PBEsol ΔSCF on r2SCAN+rVV10 geometries gives a Hf atom (in C9H23HfN3; bonded to 3 N, and to 2 O of the surface) of the adsorbed product of the step O-Hf(NEtMe)3* + O → O-Hf(NEtMe)2(NMeCHMe)* + OH (earlier: Hf(NEtMe)4 binds at O-H and loses NEtMe as HNEtMe) on hydroxyl-covered monoclinic HfO2(-111) with OH densities of 2.3 nm⁻² (terminal) and 2.3 nm⁻² (bridging) (adsorbed at an areal density of 0.76/nm²) (remark: not checked against measurements; the product may have lower forms; less sure for a transition metal in a compound) a chemical shift of the Hf 4f7/2 binding energy relative to hafnium bonded to 4 nitrogen atoms in gaseous tetrakis(ethylmethylamido)hafnium of 0.18 eV.